compound	space group	case	method	result
Tl3KFr2Cl6	Amm2	-	HISS+SOC	computed direct gap E_g,dir 4.036 eV
ZnBeTe2	P-4m2	-0.75% uniaxial deformation along [001]	PET-OMAD-S (machine-learned potential)	total energy per atom referenced to zero strain 0.242 meV/atom; σ (uniaxial, tension positive) -0.416 GPa